- Cu(vtms) adsorbed on Al-terminated θ-CuAl2(001), vtms: vinyltrimethylsilane, SiC5H12: rev-vdW-DF2 (remark: this method missed its lab check) formation energy (against Cu(s), CH4(g), SiH4(g) and H2(g)) 2.26 eV
- C2 on Ru/Si-terminated RuSi(110) (CsCl prototype): RPBE//rev-vdW-DF2 (remark: the same calculation in rev-vdW-DF2 missed its lab check) formation energy (against CH4(g) and H2(g)) 4.92 eV
- atomic N adsorbed on Ru(10-15): r2SCAN+rVV10//rev-vdW-DF2 (remark: the same calculation in rev-vdW-DF2 missed its lab check) formation energy (against NH3(g) and H2(g)) -0.29 eV
- N on O's site in amorphous In-Ga-Zn oxide (In:Ga:Zn = 3:2:1), at an O site originally bonded to Ga at 2.00 Å, In at 2.15 Å, In at 2.17 Å, In at 2.23 Å, Fermi level at the conduction band minimum, against ½N2 and ½O2: DD-PBE0 (remark: a learned potential made the glass; not checked against measurements, and a related check on crystals missed; one site in one model) formation energy (charge +1) 6.20 eV, formation energy (charge -1) 3.91 eV
- MoO adsorbed on Mo(111): RPBE//rev-vdW-DF2 (remark: the same calculation in rev-vdW-DF2 missed its lab check) formation energy (against Mo(s), H2O(g) and H2(g)) -1.12 eV
- MeCp adsorbed on Ir(111) precovered with 5.6 CO per nm², surface cell area 1.61 nm²: r2SCAN+rVV10//rev-vdW-DF2 (remark: the same calculation in rev-vdW-DF2 missed its lab check on clean surfaces) formation energy (against CH4(g) and H2(g)) 4.85 eV
- H/MoSi<sub>2</sub>(112) (tetragonal, Si termination, Cl precoverage 8.1 nm⁻²), surface cell area 1.24 nm²: rev-vdW-DF2 (remark: this method missed its lab check on clean surfaces; the surface itself rearranges; the layer has a lower arrangement that the search missed; may include a further rebuilding of the surface) formation energy (against H2(g)) -0.19 eV, change in adsorption energy from the clean surface (positive if weaker) 0.33 eV
- CH<sub>2</sub>CH<sub>2</sub>CHC on Rh(211): r2SCAN+rVV10//rev-vdW-DF2 (remark: the same calculation in rev-vdW-DF2 missed its lab check; the slab's lower magnetic state isn't used) formation energy (against CH4(g) and H2(g)) 3.13 eV